Calculated properties

Task: estimate the LAK result for rhombohedral ordered In0.4Ga0.2Al0.4P(11-20) surface (R3m, no. 160) (8.0 Å film).
Answer: ionization potential (IP) 5.86 eV